Simulation summary

crystal	space group	case	theory	remark	defect formation enthalpy ΔHf [eV]
Sb4SeTe5	Imm2	neutral antisite Se on the Te sublattice (site 4 of 5), pure-element reservoirs, 30-atom supercell	r²SCAN	doubtful: the cells may differ in a second way, such as a distortion that only some of them made, so their differences needn't come from the stated change	-0.3